Task: estimate the r²SCAN+rVV10 result for Rb3La3US8 [R-3m].
Answer: magnetic moment on the uranium atom 1.89 Bohr magnetons

Q: What does r²SCAN+U+rVV10 give for Co2SrCsBr8 [#2]?
A: The 5p-projected electron count per Cs site in the occupied bands is 6.0, the band center ε_5p − E_VBM of occupied Cs states is -6.75 eV, the 3d-projected electron count per Co site in the occupied bands is 7.2, the band center ε_3d − E_VBM of occupied Co states is -3.27 eV, the 4p-projected electron count per Br site in the occupied bands is 5.6 and the band center ε_4p − E_VBM of occupied Br states is -1.49 eV.

Q: What does DFT (r2SCAN) give for HfPd2 [I4/mmm]?
A: The DOS at the Fermi level is 0.58 per eV per atom.

Task: estimate the hybrid DFT (HSE06) result for FeCaO3 [#74].
Answer: calculated band gap in one spin channel 2.20 eV

Task: estimate the r²SCAN+rVV10 shifted to the HSE06 gap result for formic acid (CH2O2).
Answer: energy at which direct absorption first reaches 1 per micrometre 7.23 eV, calculated absorption onset relative to the band gap 0.29 eV, energy at which direct absorption first reaches 10 per micrometre 7.86 eV, linear absorption coefficient (direct transitions, 589 nm) 0.00 per μm and ideal solar cell efficiency η (thickness L = 0.5 μm, direct absorption) 0.0 %

Task: estimate the r²SCAN+rVV10 shifted to the HSE06 gap result for C11H8N2 [P-1].
Answer: principal refractive index at 589 nm (22° from b) 1.57, n (λ = 589 nm, E at 19° to a) 1.95 and principal index of refraction at λ = 589 nm with vibration direction 47° from c 2.57

Q: What does DFT (r2SCAN) give for GaAg5La6 [#71]?
A: The nearest-neighbour bond length d(La–Ga) is 3.26 angstrom and the nearest-neighbour bond length d(La–Ag) is 3.28 angstrom.

Q: What does r²SCAN+U give for NpNaGeO5 [#15]?
A: The atomic volume is 14.6 Å³/atom.